First-principles data

Crystal; Case; Functional; Remark; Overall reaction energy per atom removed [eV]
HfO2(-111) (monoclinic, fluorinated surface, 18.3 F/nm²); "reaction Hf* + 4 F* + Hhfac(g) → Hf vacancy + HfF3(hfac)(g) + HF(g) at a top Hf atom (originally bonded to 6 F; already out on the surface, 6.3 Å from its lattice site), in a rebuilt form of the surface, 1.31 nm² cell"; r2SCAN+rVV10; "this method missed its lab check on which materials etch; the surface has many rebuilt forms, and lower ones may exist; the surface is metastable, as it has a lower form"; 2.46
fluorinated (111) facet of bixbyite Y2O3 carrying 3.1 F per square nanometre; reaction Y* + 3 F* + 2 SiH4(g) → Y vacancy + YH2F(g) + 2 SiH3F(g) at a top Y atom (originally bonded to 3 O and 3 F), 1.94 nm² cell; ωB97M-V//r2SCAN+rVV10; r2SCAN+rVV10 missed its lab check on which materials etch; 11.47
sixfold-coordinated site on ScF3(100); reaction Sc* + 3 F* + HCOOH(g) → Sc vacancy + ScF2(HCOO)(g) + HF(g) at a top Sc atom (originally bonded to 6 F), 1.62 nm² cell; RPBE//r2SCAN+rVV10; "r2SCAN+rVV10 missed its lab check on which materials etch; includes a rearrangement of the surface; the vacancy's form may be peculiar to r2SCAN+rVV10"; 4.00
CdF2(111) surface; reaction Cd* + 2 F* + SiI4(g) → Cd vacancy + CdFI(g) + SiFI3(g) at a top Cd atom (originally bonded to 7 F), 1.50 nm² cell; r2SCAN+rVV10; this method missed its lab check on which materials etch; 2.93